## (20-21)/[1-210] symmetric tilt GB in hcp Ru, tensile loading along the GB normal, 0 K, lateral cell constrained, 44 sites, minimum in-plane width 2.7 Å, GBs 13 Å apart, E_cut = 450 eV, strain referred to the clean bicrystal length
DFT (r2SCAN) results
length of the most elongated Ru–Ru bond at 0% strain: 2.80 Å
largest void radius at 0% strain (measured to the nearest nucleus): 2.0 Å